Calculated properties

| Crystal | Symmetry | Case | Method | Workfunction [eV] |
|---|---|---|---|---|
| Y2ZrN | Immm | (105) surface | r2SCAN+rVV10 | 2.82 |
| LiGaGe | P6₃mc, No. 186 | (10-10) surface plane | r²SCAN | 3.04 |
| Fe₅Pt₃ | Cmmm, No. 65 | (110) surface plane | r²SCAN | 4.54 |
| alpha-molybdenum monoboride | - | (001) surface plane | r²SCAN | 4.59 |
| Bi₁₀Te₃ | R-3m, No. 166 | (0001) surface plane, another cut | r²SCAN | 4.05 |
| CaLa₄N₄ | I4/m, No. 87 | (100) surface plane | r²SCAN | 2.65 |
| Lu₂CoRu₃ | R-3m, No. 166 | (0001) surface plane | r²SCAN | 2.89 |
| Cu₅Si₂ | Cmcm, No. 63 | (151) surface plane | r²SCAN | 4.71 |
| Fe₈Co₂Ga | C2/m, No. 12 | (51-1) surface plane | r²SCAN | 4.82 |
| HoNiGa₄ | Cmcm, No. 63 | (100) surface plane, no spin | r²SCAN | 4.25 |
| ErLu₂Fe₉ | R-3m, No. 166 | (0001) surface plane | r²SCAN | 3.09 |
| ScPtGe | Pnma, No. 62 | (210) surface plane | r²SCAN | 3.91 |
| NdCu₂Ge₂ | I4/mmm, No. 139 | (116) surface plane | r²SCAN | 3.87 |
| TaPt3 | P21/m | (10-1) surface | r²SCAN | 4.94 |
| Rh2BiSb | P-6m2 | (11-20) surface | GGA-PBEsol | 4.62 |
| IrZn3 | Pm-3m | (221) surface | r²SCAN | 4.39 |